mBJ gives TlGeI3 (R3m) a hole effective mass (harmonic mean over directions) of 0.200 m_0. PBEsol gives Ta₃NaO₈ (Pmmn) (remark: doubtful) a hole effective mass (harmonic mean over directions) of 2.551 m_0. PBE gives ZrHfPb₂O₆ (R3m) (-0.5% uniaxial strain along [11-20]) (remark: doubtful) a hole effective mass (harmonic mean over directions) of 0.752 m_0. r²SCAN+D3(BJ) predicts that SiBr4 (P21/c) (at 1 GPa) (remark: doubtful) has a hole effective mass (harmonic mean over directions) of 2.978 m_0. rev-vdW-DF2 predicts that HfO₂ (P4₂/nmc) (+3% biaxial strain in the (001) plane) (remark: doubtful) has a hole effective mass (harmonic mean over directions) of 1.323 m_0. mBJ gives SnCd₃Ga₂O₈ (Cm) (remark: doubtful) a hole effective mass (harmonic mean over directions) of 2.267 m_0. BLYP+D3(BJ) gives Ga₂SeS (P6₃mc) (-1.5% biaxial strain in the (0001) plane, other dimensions held) a hole effective mass (harmonic mean over directions) of 0.262 m_0, a strain-induced change in total energy of 3.924 meV atom⁻¹ and an average in-plane stress (σxx + σyy)/2 (tensile > 0) of -2.003 GPa. PBEsol predicts that SnPb₄Te₅ (C2/m) (remark: doubtful) has a hole effective mass (harmonic mean over directions) of 0.090 m_0. PBEsol predicts that In3AlN4 (Pm) has a hole effective mass (harmonic mean over directions) of 0.166 m_0. PBE predicts that Mg3Zn5O8 (Pm) (+2% uniaxial strain along [001]) has a hole effective mass (harmonic mean over directions) of 0.786 m_0. PBE predicts that PbCu₂O₂ (C2/c) (remark: doubtful) has a hole effective mass (harmonic mean over directions) of 1.413 m_0. PBEsol gives Al₄PAs₂Sb (P3m1) a hole effective mass (harmonic mean over directions) of 0.261 m_0. PBEsol predicts that AlBP₂ (P3m1) (+1% biaxial strain in the (0001) plane) has a hole effective mass (harmonic mean over directions) of 0.432 m_0, a strain-induced change in total energy of 2.233 meV atom⁻¹ and an average in-plane stress (σxx + σyy)/2 (tensile > 0) of 2.275 GPa. LAK gives GaAlAsP (Cm) a hole effective mass (harmonic mean over directions) of 0.378 m_0. r2SCAN gives a sheet of TlI a hole effective mass (harmonic mean over directions) of 0.358 m_0. r²SCAN+rVV10 predicts that InGaZnO4 (R3m) has a hole effective mass (harmonic mean over directions) of 1.190 m_0. PBEsol predicts that Cd₂SSe (R3m) (+1.5% biaxial strain in the (0001) plane) has a hole effective mass (harmonic mean over directions) of 0.191 m_0, a strain-induced change in total energy of 2.997 meV atom⁻¹ and an average in-plane stress (σxx + σyy)/2 (tensile > 0) of 1.357 GPa. PBE predicts that ZnTlY₃P₄ (P4̄3m) (-0.8% uniaxial strain along [111]) has a hole effective mass (harmonic mean over directions) of 0.815 m_0, a strain-induced change in total energy of 0.136 meV atom⁻¹ and a uniaxial stress σ (positive in tension) of -0.143 GPa. r2SCAN predicts that KSbO3 (R-3) (remark: doubtful) has a hole effective mass (harmonic mean over directions) of 4.000 m_0. PBEsol gives Cd2SeSO8 (Amm2) a hole effective mass (harmonic mean over directions) of 1.536 m_0. PBE+D3 predicts that AlB₃N₄ (Imm2) (at 2 GPa) (remark: doubtful) has a hole effective mass (harmonic mean over directions) of 1.131 m_0. PBE predicts that α-Ge₃N₄ (+1.5% biaxial strain in the (0001) plane) (remark: doubtful) has a hole effective mass (harmonic mean over directions) of 1.329 m_0. PBE predicts that TiHf₃O₈ (I4̄2m) (+2.4% uniaxial strain along [110]) has a hole effective mass (harmonic mean over directions) of 1.749 m_0, a strain-induced change in total energy of 0.141 meV atom⁻¹ and a uniaxial stress σ (positive in tension) of 0.711 GPa. mBJ predicts that NbLuO₄ (P4̄m2) (remark: doubtful) has a hole effective mass (harmonic mean over directions) of 2.089 m_0. PBEsol gives In2Ga2AlN5 (R3m) a hole effective mass (harmonic mean over directions) of 0.277 m_0. r2SCAN gives marcasite RuP₂ (+3% uniaxial strain along [100], other dimensions held) a hole effective mass (harmonic mean over directions) of 0.263 m_0, a strain-induced change in total energy of 16.21 meV atom⁻¹ and a uniaxial stress σ (positive in tension) of 11.76 GPa. PBE predicts that SnMnBa₂O₆ (P3̄m1) (remark: doubtful) has a hole effective mass (harmonic mean over directions) of 2.819 m_0. GLLB-SC predicts that TiSi₂C₃ (Cmc2₁) (remark: doubtful) has a hole effective mass (harmonic mean over directions) of 3.135 m_0. PBEsol gives Y4InN5 (Immm) a hole effective mass (harmonic mean over directions) of 0.488 m_0. r²SCAN+rVV10 predicts that SnCdO₂ (P4mm) has a hole effective mass (harmonic mean over directions) of 0.726 m_0. PBEsol gives InGaN2 (P63mc) (at 4 GPa) a hole effective mass (harmonic mean over directions) of 0.694 m_0. SCAN predicts that GaIn₅P₆ (P3m1) (-0.75% uniaxial strain along [0001]) has a hole effective mass (harmonic mean over directions) of 0.189 m_0.